DFT results

| Crystal | Functional | Energy of formation [eV/atom] | experiment |
|---|---|---|---|
| alpha-Sn | r²SCAN | 0.00 | formation enthalpy -2.1 kJ/mol (gray, 298 K, relative to white Sn) |